Simulation summary

Ge5Te6 (space group C2) by r²SCAN → shear modulus 15 GPa, Young's modulus E 36 GPa
AlCuSe4Zn2 (space group I-4), (103) facet by r2SCAN+rVV10 → surface formation energy 0.69 J m-2